DFT results

crystal  symmetry  theory  Pa 5f orbital occupancy per atom  occupied Pa 5f band center relative to the valence band maximum [eV]  I 5p orbital occupancy per atom  occupied I 5p band center relative to the valence band maximum [eV]
Tl2HgPaI6  R3  r²SCAN+rVV10  1.8  -0.88  5.2  -2.58